First-principles data

crystal  symmetry  method  remark  result
orthorhombic ordered Sr0.25Ca0.75Te  Cmmm  DFT-PBEsol  -  Γ-point frequency of the computational cell's topmost phonon branch 209.4 1/cm
trigonal Ru-Ag-Ni compound Ru3AgNi2  P3m1  DFT-HSE06  doubtful; without LO-TO splitting  highest-frequency Γ mode without LO–TO splitting 290 1/cm